Computed values

| Crystal | Space group | System | Theory | Remark | E_surf [J/m^2] | measured |
|---|---|---|---|---|---|---|
| In2NP(11-20) surface | P3m1 | 7.8 Å thin film | PET-OMAD-S (machine-learned potential) | - | 0.50 | - |
| Zr6CN5(100) surface | C2/m | 4.9 Å thin film | GGA-PBE | - | 2.59 | - |
| cuprostibite (dicopper antimonide) | - | (100) facet, 4.0 Å thin film | vdW-DF2 | doubtful: it includes the strain energy of another functional's geometry | 0.45 | - |
| hexagonal copper(II) sulfide(0001) surface | - | 13.5 Å thin film | GGA-PBEsol | - | 0.72 | - |
| ordered Sc0.6In0.4N(110) surface | C2/m | 9.1 Å thin film | WC | doubtful: it includes the strain energy of another functional's geometry | 2.40 | - |
| inverse Heusler CoMn2Si(110) surface | - | 7.9 Å thin film | SevenNet-l3i5 (machine-learned potential) | - | 2.04 | - |
| rocksalt hafnium carbide(110) surface | Fm-3m | 9.9 Å thin film | WC | doubtful: it includes the strain energy of another functional's geometry | 3.83 | HfC (phase not stated): mean surface energy = 1.825 J/m² (1773 K, multiphase equilibrium) |
| ordered Sn0.6Ge0.4(100) surface | P4/mbm | 4.0 Å thin film | GGA-PBEsol | doubtful: it includes the strain energy of another functional's geometry | 0.53 | - |
| TaNbRu2 | P4/mmm | (110) surface, 4.3 Å film | GGA-PBEsol | - | 2.58 | - |
| Li2CuO2 | Immm | (010) surface, 5.6 Å film | SevenNet-l3i5 (machine-learned potential) | - | 0.57 | - |
| YSi2 | P6/mmm | (11-20) surface, 4.1 Å film | PET-MAD-S 1.6 (machine-learned potential) | - | 0.90 | - |
| InAu(110) surface | P4/mmm | 5.3 Å thin film | GGA-PBE | - | 0.36 | - |
| Mo2P2O | R-3m | (0001) surface, 18.6 Å film | LDA | - | 1.08 | - |
| ordered TaAs0.5P0.5(11-20) surface | P-6m2 | 6.6 Å thin film | revPBE | doubtful: it includes the strain energy of another functional's geometry | 2.16 | - |
| MgSiO3 (magnesium metasilicate) | C2/m | (100) facet, 20.8 Å thin film | rigid-ion Morse (force field) | - | 1.23 | - |
| SnRh2V(100) surface | I4/mmm | 8.0 Å thin film | r²SCAN | doubtful: it includes the strain energy of another functional's geometry | 1.92 | - |
| CoIrSi2(001) surface | P21 | 13.9 Å thin film | r2SCAN+rVV10 | doubtful: it includes the strain energy of another functional's geometry | 1.95 | - |
| ordered CdS0.8Se0.2(100) surface | Imm2 | 6.2 Å thin film | GGA-PBE | doubtful: it includes the strain energy of another functional's geometry | 0.44 | - |
| Ag (silver) | R-3m | (11-20) facet, 4.3 Å thin film | LDA | doubtful: it includes the strain energy of another functional's geometry | 1.51 | Ag (Fm-3m): mean surface energy = 1.14 J/m² |
| ordered Hf0.75Zr0.25N(11-20) surface | R-3m | 8.0 Å thin film | PET-OMat-S (machine-learned potential) | - | 2.19 | - |
| B2NP(11-20) surface | R3m | 4.3 Å thin film | LDA | doubtful: it includes the strain energy of another functional's geometry | 1.30 | - |
| AlBN2(010) surface | Cm | 4.0 Å thin film | MACE-MPA-0 (machine-learned potential) | - | 2.09 | - |
| ordered In0.8Al0.2P(100) surface | I-4 | 13.9 Å thin film | GGA-PBE | - | 0.87 | - |
| CuInO2 | P3m1 | (11-20) surface, 8.6 Å film | r2SCAN+SOC | doubtful: it includes the strain energy of another functional's geometry | 0.63 | - |
| tetragonal silicon disulfide(110) surface | I-42d | 9.5 Å thin film | GGA-PBEsol | - | 0.70 | - |
| marcasite iron ditelluride(001) surface | - | 3.8 Å thin film | optB88-vdW | doubtful: it includes the strain energy of another functional's geometry | 0.84 | - |
| AlB2-type lutetium diboride(11-20) surface | - | 9.6 Å thin film | rev-vdW-DF2 | doubtful: it includes the strain energy of another functional's geometry | 2.78 | - |
| WCoP(010) surface | Pnma | 3.8 Å thin film | LDA | doubtful: it includes the strain energy of another functional's geometry | 2.78 | - |
| ScAlO3 (scandium aluminate) | R-3 | (11-20) facet, 5.0 Å thin film | SevenNet-l3i5 (machine-learned potential) | - | 1.30 | - |
| CoFe4(110) surface | I4/m | 4.5 Å thin film | BLYP | doubtful: it includes the strain energy of another functional's geometry | 2.20 | - |
| ordered Sn0.5Ge0.5O2(110) surface | I41md | 7.0 Å thin film | MACE-MPA-0 (machine-learned potential) | - | 0.90 | - |
| rhombohedral antimony(0001) surface | - | 7.4 Å thin film | PET-OMat-S (machine-learned potential) | - | 0.17 | - |